Calculated properties

The recoil ejection of SiH from the surface of Si(100)-(2×1), with one OH and one H on each dimer, and every OH on the same side of the row (kick along the outward normal to the group SiH as a whole, which has 3 Si-Si bonds to the surface and whose Si lies 2.04 Å below the highest atom, 1.18 nm² cell at 0 K) was studied in r²SCAN, where its mean Si-Si bond length between it and the surface before the kick equals 2.37 angstrom, its intra-group Si-H bond length in the unkicked structure equals 1.49 angstrom and its total Bader charge of the group before recoil equals -0.04 e.